First-principles data

TlFeS2 (C2/m) was studied in DFT (r2SCAN), where its molecular-field ordering temperature equals 2140 K, its ΘCW equals -2520 K, its total magnon bandwidth W_mag equals 258 meV, its highest magnon speed equals 100 km/s and its velocity of the slowest spin waves equals 12 km/s.
Within r²SCAN+U, Tl2NiHfO6 (R3) is found to have a molecular-field ordering temperature of 4.3 K and a ΘCW of -4.6 K.